Simulation summary

With PET-OMat-S (machine-learned potential), we obtain for neutral V$_\text{Te}$ in MoTaS$_2$Te$_2$ (P$\bar{6}$m2, no. 187) (vs. pure elements, 24 atoms/cell) (remark: doubtful: it includes the strain energy of another functional's geometry) a formation energy of 0.70 eV.

With LAK, we obtain for neutral V$_\text{Ru}$ in orthorhombic ruthenium diboride (24-atom supercell, B-rich conditions) (remark: doubtful: it includes the strain energy of another functional's geometry) a formation energy of 3.31 eV.

Calculations on a neutral Pt-on-Nb antisite in A15 Nb3Pt (Pm-3n) (32-atom cell, Pt-rich) with PET-OMat-S (machine-learned potential) yield a formation energy of -0.77 eV.

Calculations on neutral V$_\text{Cd}$ in calcium cadmium antimonide CaCd$_2$Sb$_2$ (P$\bar{3}$m1, no. 164) (vs. pure elements, 30 atoms/cell) with SevenNet-l3i5 (machine-learned potential) yield a formation energy of 0.73 eV.